1. Si(100)-(2×1), with one Cl on each dimer atom, I atom (bonded to Si of the surface) of reacted HfI4 (split into ClHfI3 (with Cl from the slab, with no bond to the surface) and I (on Si)), coverage 0.85 per nm²: HSE06 ΔSCF on r²SCAN+rVV10 geometries (remark: its lab check passed, but had no case like this; other products may be lower) I 3d5/2 binding energy (referenced to the vacuum level of the adsorbate-free surface, calibrated to one measured line) 625.05 eV
2. hydroxyl-terminated α-Al2O3(0001) at a bridging OH coverage of 15.3 nm⁻², I atom (in H2ISi; bonded to Si; accepting an H bond from O) of the adsorbed product of the step O-H* + SiH2I2 → O-SiH2I* + HI, areal coverage of 0.73 per square nanometer: r²SCAN ΔSCF on r²SCAN+rVV10 geometries (remark: its lab check passed, but had no case like this; the product may have lower forms) I 3d5/2 binding energy (referenced to the vacuum level of the adsorbate-free surface, calibrated to one measured line) 624.29 eV